First-principles data

## HfIrSn [F-43m]
PBEsol results
elastic stiffness c44: 42.89 GPa
direction-averaged Drude plasma frequency: 3.936 eV
mean ρ0 × λ over crystal directions: 10.93 10⁻¹⁶ Ω m²
VRH Poisson's ratio: 0.364
longitudinal wave velocity of the polycrystalline aggregate: 4.132 km/s
transverse wave speed cT in a polycrystalline solid: 1.910 km/s

## GaAl2B2N5 [Imm2]
r2SCAN results
lowest optical phonon frequency at Γ (imaginary shown as negative): 164.3 1/cm
average lattice thermal conductivity at 300 K: 69.83 W/(m·K)
isotopically pure lattice thermal conductivity κ_pure at 300 K, averaged over x, y and z: 72.89 W/(m·K)

## Cs2TlInTe2 [Pm], 1 + 1 superlattice
PBEsol results
remark: doubtful: two programs disagree under PBEsol
effective mass of electrons: 1.37 mₑ

## orthorhombic NbTiFe [Imma]
PBEsol results
net spin moment: 0.1 μB per atom